cinnabar-type HgSe
functional: r²SCAN
magnetic moment: 0.00 μ_B/atom

epsilon-Au3In
functional: r²SCAN, from the Fermi surface
mean plasma energy ħω_p: 8.12 eV

HoTl (#221), (3 2 1)-oriented surface
functional: r²SCAN
work function φ: 3.54 eV

La6Pd2Ag (#162)
functional: r²SCAN
mass density: 6.02 g/cm^3
formation energy with respect to competing phases: 178 meV/atom
cohesive energy of the solid: 4.13 eV/atom
DOS at the Fermi level: 0.88 per eV per atom

Y6In2O (#225)
functional: r²SCAN+rVV10
metric chroma (C*): 7
color coordinate L*: 78
a*: 3
CIE b*: 6
minimum plasma frequency over polarization directions: 1.59 eV
ω_p,mid/ω_p,max (principal values): 1

AgSbS2 (Pnma)
functional: HSE06+D3
ΔE_f: -0.24 eV/atom
measured: AgSbS2 (phase not stated): formation enthalpy -103 kJ/mol, or -0.267 eV/atom (298 K, EMF)

Na2AlSn(PO4)3 (#9)
functional: PBE0
magnetic moment: 0.00 μ_B/atom

Sr2AuSb (Fm-3m)
functional: HSE06
calculated band gap: 0.85 eV

Dy2BC (#63)
functional: r²SCAN
K_0: 120 GPa

Pd3Te4 (#12)
functional: phonons alone in r²SCAN, at 300 K
electron mean free path λ at 300 K (r2SCAN): 5.4 nm

AgZn2InS4 (I-42m)
functional: G₀W₀@r²SCAN (with r²SCAN's spin-orbit coupling added)
calculated E_g,dir − E_g (G0W0+SOC): 0.00 eV

YPd2In (P63/mmc)
functional: r²SCAN
mass density: 8.56 g/cm^3
formation energy with respect to competing phases: -22 meV/atom
cohesive energy of the solid: 4.56 eV/atom
DOS at the Fermi level: 0.58 per eV per atom

SrPd2Si2 (#139)
functional: r²SCAN
cell volume per atom: 18.6 Å3/atom

ScV2O6 (#8)
functional: HSE06, on the structure from r²SCAN+U
ε_∞: 5.07

monoclinic AlNbO4 (#12)
functional: r²SCAN
mass density: 4.33 g/cm^3
formation energy with respect to competing phases: -27 meV/atom
cohesive energy of the solid: 6.64 eV/atom

C8N2F4 (#5), (0 0 1)-oriented surface
functional: r²SCAN+rVV10
valence band maximum below the vacuum level: 7.22 eV

Zn2Sn2AsP3 (C2)
functional: HSE06
cell volume per atom: 23.4 Å3/atom

MgUF6 (#225)
functional: HSE06
calculated band gap: 3.61 eV

MnSn4 (#139)
functional: r²SCAN
maximum local magnetic moment: 3.80 μB
spontaneous magnetization: 0.33 T
absolute DOS spin polarization at E_F: 9 %
energy of the lowest non-ferromagnetic order relative to the ferromagnetic state: 32 meV per magnetic atom

V6RhCu (#200)
functional: isotropic Eliashberg theory in r²SCAN
isotropic Eliashberg T_c (r2SCAN): 3.1 K

CuAg8 (I4/mmm)
functional: r²SCAN
magnetic moment: 0.00 μ_B/atom

In2V2O7 (#109)
functional: r²SCAN+U
lowest zone-center optical phonon frequency: -56 cm^-1

Cu6GeO8 (#166)
functional: r²SCAN+U
cell volume per atom: 12.5 Å3/atom

MgZn3S4 (#121), temperature: 300
functional: r²SCAN+rVV10
phonon thermal conductivity along the c axis at 300 K from r2SCAN Boltzmann transport calculations: 19.59 W/mK